{"formula": "pristine (0001) facet of α-phase Al2O3", "case": "Al atom (bonded to 3 C, and to 3 O of the surface) of intact adsorbed AlMe3, at a coverage of 0.73/nm²", "xc": "HSE06 ΔSCF on r²SCAN+rVV10 geometries", "remark": "its lab check passed, but had no case like this; its calibration, in a metal, may not carry over; at best metastable, as a reacted form is lower", "core-level Al 2p3/2 binding energy (from the vacuum level of the adsorbate-free surface, calibrated to one measured line) [eV]": 79.82}